- non-crystalline InGaZnO4, O atom (bonded to 3 In, 1 Ga and 1 Zn; 3.94 Å from the defect) at an O vacancy (charge +2; the missing O was bonded to 1 In, 1 Ga and 2 Zn; nearest metals Zn at 1.9 Å, Ga at 2.1 Å, Zn at 2.5 Å, In at 3.0 Å and Ga at 3.1 Å): HSE06 on r2SCAN geometries (remark: such values missed their lab check; a learned potential made the glass) quadrupole coupling C_Q of ¹⁷O 2.29 MHz